Computed values

| compound | space group | case | theory | remark | result |
|---|---|---|---|---|---|
| Si0.5Ge0.5(100), with OH on each dimer's Si and H on its Ge, on alternate sides of the row | - | band of the Ge-H stretch of GeH bonded to Ge and two Si (mixed with the Ge-H stretch of GeH bonded to two Ge and Si; 2 modes per cell), 1.2 nm² cell | r2SCAN+rVV10 | one random arrangement of the alloy | harmonic wavenumber (intensity-weighted mean) 2036 cm-1; anharmonic wavenumber (Morse estimate) 1954 cm-1; harmonic wavenumber with D in place of H 1449 cm-1 |
| amorphous indium gallium zinc oxide with an atomic ratio of In:Ga:Zn = 3:1:1 | - | O atom (bonded to 1 In, 1 Ga and 1 Zn; 3.30 Å from the defect) at interstitial H (charge +1; as a hydroxyl; nearest metals Ga at 2.4 Å, Zn at 2.7 Å, Zn at 2.8 Å, Zn at 2.9 Å and Ga at 3.0 Å) | LAK on r2SCAN geometries | such values missed their lab check; a learned potential made the glass | quadrupole coupling C_Q of ¹⁷O 5.14 MHz |
| amorphous InGaZnO4 of low density (4.75 g/cm³) | - | O atom (bonded to 2 In and 1 Ga; 3.41 Å from the defect) at an O vacancy holding one H (charge +1; as H on metal; the missing O was bonded to 3 In; nearest metals In at 2.0 Å, In at 2.2 Å, In at 2.3 Å, Ga at 3.2 Å and Zn at 3.6 Å) | LAK on r2SCAN geometries | such values missed their lab check; a learned potential made the glass | quadrupole coupling C_Q of ¹⁷O 4.99 MHz |
| bare RuAl(110) | - | C atom (bonded to 3 H and Pt, and to 2 Ru of the surface) of intact adsorbed Pt(MeCp)Me3, coverage 1.00 per nm² | r2SCAN ΔSCF on r2SCAN+rVV10 geometries | its lab check passed, but had no case like this; partly dissociated, with a bond stretched by over 18%; at best metastable, as a reacted form is lower | core-level C 1s binding energy (from the Fermi level, calibrated to one measured line) 284.22 eV |
| IrSi | Pnma | iridium vacancy (V<sub>Ir</sub>) | r2SCAN | not checked against measurements; the perfect crystal would probably distort at 0 K; a lower path may exist; the crystal distorts easily, so it may depend on the cell; an unusually small prefactor, for which the harmonic approximation is untested | Vineyard attempt frequency (along c) 0.024 THz |
| IrAl(110)/WC-type TaN(0001) CSL heterointerface (Ta-terminated TaN) with interstitial O | - | most stable site, one solute atom per 1.14 nm², matched at 9:16 surface cells, rotated by 5.9°, TaN strained by -0.4% and -4.2% | r2SCAN | an idealized interface, with no sites tried inside the TaN | shortest O-Al distance from the solute 1.74 Å; shortest O-Ta distance from the solute 1.99 Å; Voronoi volume of the O solute 10.0 Å³ |
| IrF(CO)<sub>3</sub>⁻(g) → Ir(CO)<sub>3</sub>(g) + F⁻(g) | - | - | ωB97M-V//ωB97X-D3(BJ) | not checked against measurements | dissociation energy at 0 K 2.74 eV |
| indium zinc oxide (amorphous, 1 In per 2 Zn) | - | Zn atom (bonded to 4 O at 1.93 to 2.04 Å), defect-free, quenched sample 1 | r2SCAN | such values missed their lab check; a learned potential made the glass | quadrupole coupling C_Q of ⁶⁷Zn 32.0 MHz; field-gradient asymmetry η 0.40 |
| Mo | Im-3m | in uniaxial strain normal to (100), lateral lattice held | PBEsol | - | true tensile stress (at 1.2% tensile strain) 5.76 GPa; true tensile stress (at 3% tensile strain) 13.5 GPa; true tensile stress (at 6% tensile strain) 24.4 GPa; true tensile stress (at 9% tensile strain) 32.8 GPa |
| (In, Lu)-codoped w-AlN with In on 8.33% and Lu on 8.33% of cation sites | - | stress-free, one quasi-random Al40In4Lu4N48 cell, single domain | r2SCAN+rVV10 | this method missed its lab check | piezoelectric constant d33 6.7 pm/V; piezoelectric constant d31 -2.8 pm/V; piezoelectric constant d15 -3.3 pm/V; piezoelectric constant d33,f of a clamped film (along c) 4.75 pm/V |
| gallium impurity at the CSL Σ5 (310)[001] symmetric tilt boundary in fcc copper | - | one solute atom per 0.81 nm² | RPBE | only its sign in r2SCAN was checked against measurements | Rice-Wang change in the work of separation per solute atom (negative if embrittling) (solute at its most stable site on either fracture surface) -0.20 eV |
| (Mg, Mo)-codoped w-AlN with Mg on 12.5% and Mo on 4.17% of cation sites | - | stress-free, one quasi-random Al40Mg6Mo2N48 cell | r2SCAN+rVV10 | not checked against measurements | lattice constant a 3.157 Å; lattice constant c 4.992 Å |